DFT results

hydroxylated monoclinic HfO2(-111) surface (2.3 terminal OH/nm², 2.3 bridging OH/nm²), Hf atom (in C11H13Hf; bonded to 11 C, and to O of the surface) of the adsorbed product of the step O-H* + HfCp2Me2 → O-Hf(C5H5)2Me* + CH4, areal coverage of 0.76 per square nanometer
functional: HSE06 ΔSCF on r2SCAN+rVV10 geometries
remark: its lab check passed, but had no case like this; the product may have lower forms; less sure for a transition metal in a compound
Hf 4f7/2 BE shift from the substrate signal: -0.77 eV

silanol-terminated SiO2 (α-cristobalite, (101) face) with 4.9 single ≡Si–OH sites per nm², Hf atom (in C9H17HfN2; bonded to 2 N and 5 C, and to O of the surface) of the adsorbed product of the step O-H* + HfCp(NMe2)3 → O-Hf(C5H5)(NMe2)2* + HNMe2, areal coverage of 0.61 per square nanometer
functional: PBEsol ΔSCF on r2SCAN+rVV10 geometries
remark: not checked against measurements; the product may have lower forms; less sure for a transition metal in a compound
Hf 4f7/2 XPS chemical shift relative to hafnium bonded to 3 N and 5 C in gaseous cyclopentadienyl tris(dimethylamino)hafnium: 0.85 eV